With HISS, we obtain for the N_O defect in amorphous InGaZnO₄ (O site with Ga–O = 1.83 Å and Zn–O = 1.93, 1.96 Å before defect formation, E_F = E_CBM, chemical potentials from ½N₂ and ½O₂) (remark: a learned potential made the glass; not checked against measurements, and a related check on crystals missed; one site in one model; includes a lasting rearrangement of the glass) an energy of formation for charge state +1 of 6.54 eV.
With rev-vdW-DF2//r2SCAN+rVV10, we obtain for HfCl4 adsorbed on a full inhibitor layer of trimethoxy(propyl)silane (bound by Si(nPr)(OMe)3 + H* → SiC5H13O2* + CH4O; 2.8 per nm²) on amorphous SiO2 with 4.1 OH per nm² (1.45 nm² cell) (remark: not checked against measurements; one patch of a glass that a learned potential made; the slab has a lower form) a molecular adsorption energy (negative if bound) of -0.78 eV.
With HSE06, we obtain for F incorporated on the O sublattice neighboring an O monovacancy in monoclinic HfO₂ (P2₁/c, monoclinic) (ground-state configuration along the migration path) (remark: the pair may not be bound; a rival form or path lies close; not checked against measurements) a lowest diagonal component of the elastic dipole tensor in its principal axes, for charge state +3 and a Fermi level at the valence band edge (positive if it swells the crystal) of -7.8 eV, an elastic dipole tensor, middle principal component, q = +3, E_F at VBM, positive if the defect expands the lattice of 4.9 eV and a highest elastic dipole principal value for the defect with charge +3, Fermi level at the top of the valence band (expansion positive) of 9.2 eV.
With PBEsol ΔSCF on r2SCAN+rVV10 geometries, we obtain for an N atom (in C2H6N; bonded to 2 C, and to Si of the surface; N-C 1.46 Å, N-surface Si 1.71 Å) of reacted Sn(NMe2)4 (split into C4H12Cl2N2Sn (with Cl2 from the slab, with no bond to the surface) and 2 × C2H6N (on Si)) on Si(100)-(2×1):Cl with Cl–Si–Si–Cl dimers (surface coverage 0.85 nm⁻²) (remark: not checked against measurements; other products may be lower) a ΔE_B(N 1s) vs. gas-phase Sn[N(CH3)2]4 (N bonded to 2 C and Sn) of -0.13 eV.
Calculations on a lone Ti ad-atom on Mo(110) with r2SCAN+rVV10 yield a nearest-neighbor Mo distance at the lowest-energy site of 2.53 Å, a perpendicular height over the clean surface's highest atom, in the most favorable site of 1.96 Å, a Bader charge at the most stable site of 0.76 e and an adatom local spin magnetic moment, magnitude, by Hirshfeld analysis at the energetically most favorable site of 1.17 μ_B.
Calculations on Ce:HfO₂ in the antipolar Pbca phase, 6.25 cation% Ce (epitaxial constraint: polar phase (111), biaxial strain +3%, orientation of lowest energy for this phase, 1 SQS, Hf₃₀Ce₂O₆₄) with r2SCAN+rVV10 (remark: not checked against measurements) yield a relative energy (polar Pca2_1 film = 0) of -3.9 meV per formula unit.
Calculations on the reaction Ru(CH2CHCHCH2)(PhEt)* → Ru(PhEt)* + CH2CHCHCH2* on Ru(0001) precovered with 10.1 H per nm² (1.59 nm² cell, PhEt: ethylbenzene) with harmonic transition-state theory on RPBE//rev-vdW-DF2 (remark: the barrier may be far too high, as the path may not begin at the reactant's lowest pose; the search may have missed a lower arrangement of the layer; the saddle is mainly another motion than the bond's breaking; may be too fast, as any rise to the separated fragments isn't counted) yield a log10 of the forward rate constant in s⁻¹ at 200 °C of -2.7, a log10 of the forward rate constant in s⁻¹ at 300 °C of 0.3, a log10 of the forward rate constant in s⁻¹ at 400 °C of 2.4 and a log10 of the reactive uptake coefficient at 300 °C, excluding site blocking by the layer of -18.3.
With PBE0-D3(BJ) on r2SCAN+rVV10 geometries, we obtain for the reaction Si-O + HCl → Si-Cl + H-O of one molecule with one Si-O bond in p-OSG (SiCOH) with 2 CH3 per 3 Si (cell composition Si₂₇C₁₈O₄₅H₅₄) (one representative site, d(Si–O) = 1.61 Å, ∠Si–O–Si = 149°, attacked Si bound to 4 O, leaving O to 2 Si) (remark: the same calculation in r2SCAN+rVV10 missed its lab check on reaction energies; the glass is a bond-switching model) a reaction energy relative to the gas-phase molecule and the pristine glass (negative = exothermic) of 0.61 eV.